Simulation summary

Al(N(CH3)2)(CH3)2* on Al/Sc-terminated Al3Sc(111) by detailed balance with unit sticking on optB88-vdW//rev-vdW-DF2 (remark: the same calculation in rev-vdW-DF2 missed its lab check on binding energies) → log₁₀ of the desorption rate coefficient in s⁻¹ at 200 °C 1.9, log₁₀ of the desorption rate coefficient in s⁻¹ at 300 °C 4.9, log₁₀ of the desorption rate coefficient in s⁻¹ at 400 °C 7.0
unsupported (010) thin film of brookite-phase TiO2 with 5 cation layers, indices in the a, b, c = 9.2, 5.4, 5.1 Å setting, adsorbate-free by r²SCAN on r²SCAN+rVV10 geometries (remark: not checked against measurements) → specific surface energy (mean of both faces) 1.06 J/m², absolute difference in E_vac between the top and bottom surfaces 0.00 eV
amorphous indium gallium zinc oxide with an atomic ratio of In:Ga:Zn = 5:1:3, O atom (bonded to 1 In, 1 Ga and 2 Zn; 2.50 Å from the defect) at an O vacancy holding one H (charge +1; as H on metal; the missing O was bonded to 2 In, 1 Ga and 1 Zn; nearest metals In at 2.0 Å, In at 2.2 Å, Zn at 2.5 Å, Ga at 2.8 Å and Zn at 3.6 Å) by HSE06 on r²SCAN geometries (remark: such values missed their lab check; a learned potential made the glass; the structure isn't a minimum in HSE06) → ¹⁷O quadrupolar coupling constant C_Q -3.40 MHz
interstitial H in amorphous In-Ga-Zn oxide (In:Ga:Zn = 1:1:2) by DD-PBE0 (remark: a learned potential made the glass; not checked against measurements; some of its traps are shallow in r2SCAN, and may ionise in a larger cell) → standard deviation across sites of the energy of a hydroxyl next to two trapped electrons relative to the hydride in charge state -1 0.35 eV
magnesium on zirconium's site in a stack of monoclinic ZrO2(010) sandwiched between TiN(001) electrodes with 5.5 more oxygen atoms per nm², in m-ZrO2, 3.2 Å from the outermost atomic plane of the electrode at interface 1, coordinated by 7 O, 9.2×10¹³ cm⁻² by LAK (remark: one site in one model; not checked against measurements) → formation energy at the electrode's Fermi level (against hcp Mg and hcp Zr) 2.14 eV
α-AlF3, (11-20) surface, ligand transfer F* + Si(CH3)4 → CH3* + SiF(CH3)3, which hands CH3 to a top Al atom (originally bonded to 5 F), cell area 1.39 nm² by r²SCAN+rVV10 → Bader charge of the reacting Al atom in the activated complex 2.62 e, Bader charge of the reacting F atom in the activated complex -0.90 e, Bader charge of the reacting Si atom in the activated complex 2.87 e, Bader charge of the reacting C atom in the activated complex -0.78 e
zinc-blende SiC, B in an interstitial position, q = +1, without phonon-carrier scattering by PBEsol (partly with r²SCAN force constants) + T-matrix and Boltzmann transport (remark: the same calculation in r2SCAN missed its lab check on dopants that give free carriers; the defect's scattering is probably a little low; may not be converged in the phonon mesh; from a small supercell, whose images affect the defect strongly) → lattice heat conductivity for 1 × 10¹⁷ defects per cubic centimetre at room temperature 482 W/m·K, phonon thermal conductivity at room temperature and a defect density of 1 × 10¹⁸ cm⁻³ 477 W/m·K, phononic thermal conductivity at room temperature with 1 × 10¹⁹ defects per cubic centimetre 436 W/m·K, lattice thermal conductivity κ_L (300 K, 1e20 defects/cm³) 291 W/m·K, phonon thermal conductivity at room temperature and a defect density of 1 × 10²¹ cm⁻³ 144 W/m·K
bare α-Al2O3(0001), Si atom (in C3H9Si; bonded to 3 C, and to O of the surface) of the adsorbed product of the step SiMe3Cl → SiMe3* + Cl*, coverage 0.73 per nm² by r²SCAN+rVV10 (remark: the product may have lower forms) → shortest Si–C bond length 1.85 angstrom, longest Si–C bond length 1.90 angstrom, adsorbate–substrate bond distance d(Si–O) 1.72 angstrom, perpendicular height above the outermost heavy atom of the adsorbate-free substrate 1.8 angstrom
H/Ge(110), reaction SiH2Cl2(g) + H* → SiH2Cl* + HCl(g) (exchange with a surface group; the two bonds swap partners) at a surface Ge atom, surface supercell of 1.36 nm² by r²SCAN+rVV10 → zero-point correction to E_a from the adsorbed state -0.07 eV, difference in zero-point energy between the transition state and the separated reactants -0.06 eV, change in the pre-reaction adsorption energy on including ZPE 0.01 eV, ΔZPE of reaction (separated reactants → separated products) -0.05 eV
wurtzite Al0.75Sc0.25N with La on 2.08% of the cation sites, stress-free, one quasi-random Al35Sc12LaN48 cell, uniform polarization reversal through the layered hexagonal structure by DFT (PBEsol) (remark: the same calculation in r2SCAN+rVV10 missed its lab check; real films switch at far lower fields) → E_c,int from the path's maximum slope, forward direction 14.9 MV/cm, intrinsic E_c from the steepest slope of the path (backward) 14.0 MV/cm
CH2CH2OH···Si(OH)(OSiH3)3 product complex formed from CH3CH2OH and Si(O)(OSiH3)3 in the gas phase, doublet; second reactant: a molecular model of a non-bridging oxygen, which is an Si-O radical; surface modeled: silica by PW6B95-D3(BJ)//ωB97X-D3(BJ) (remark: not checked against measurements) → enthalpy relative to the separated reactants at 298 K -113.2 kJ mol⁻¹
InGaZnO4 quenched into the amorphous state at 3 K ps⁻¹, In atom (neighbours O at 2.05, 2.13, 2.14, 2.20, 2.24 and 2.64 Å; nearest metal Ga at 2.82 Å; 4.5 Å from the defect) at an O vacancy (charge +1; the missing O was bonded to 1 Ga and 2 Zn; nearest metals Ga at 1.5 Å, Zn at 2.0 Å, Zn at 2.0 Å, Ga at 2.9 Å and Ga at 3.0 Å) by LAK on r²SCAN geometries (remark: a learned potential made the glass; this form is never the stable one in HSE06) → integrated s spin density within the atom's PAW sphere 0.002 electrons, atomic p spin population (PAW sphere) 0.002 electrons, spin-up minus spin-down d occupation in the atom's PAW sphere 0.001 electrons
the gas-phase reaction Co(iPr-amd)2 + H2 → CoH(iPr-amd) + HiPr-amd, iPr-amd: N,N'-diisopropylacetamidinato by r²SCAN-D4//PBE0-D3(BJ) (remark: not checked against measurements; the saddle lies below the separated products; oxidative addition wasn't searched) → one-step enthalpic barrier at 298 K, measured from the isolated reactants 54.4 kJ mol⁻¹
(2×1)-reconstructed Si(100) surface with each dimer capped by one NH2 and one H and all NH2 on the same side of the row, band of the N-H stretch of NH bonded to Hf and Si (one mode per cell) at the reacting site after the step N-H* + HfCl4 → N-HfCl3* + HCl, simulation cell of 1.2 nm² by DFT (PBEsol) (remark: not checked against measurements; the product may have lower forms) → infrared intensity per cell for polarization perpendicular to the surface 0.1 km/mol
amorphous indium gallium zinc oxide with an atomic ratio of In:Ga:Zn = 3:1:2, O atom (bonded to 3 In and 1 Zn; 3.80 Å from the defect) at interstitial H (charge -1; as H on metal; nearest metals Zn at 1.8 Å, In at 1.9 Å, In at 2.8 Å, Zn at 3.1 Å and Ga at 3.3 Å) by r2SCAN meta-GGA (remark: not checked against measurements; a learned potential made the glass; usually not the lowest form at this charge; without the cell's charged background, about 0.2 eV higher per unit of positive charge; with the core hole its sign may differ) → O 1s binding energy shift without final-state effects, relative to the O average in the defect-free film 0.20 eV, ΔE_B(O 1s, initial state) with respect to the same site in the defect-free cell -0.05 eV
gas-phase dissociation SnMe3(SiMe3)⁺ → SnMe2(SiMe3)⁺ + CH3 by ωB97M-V//ωB97X-D3(BJ) (remark: not checked against measurements) → dissociation energy D_0 1.23 eV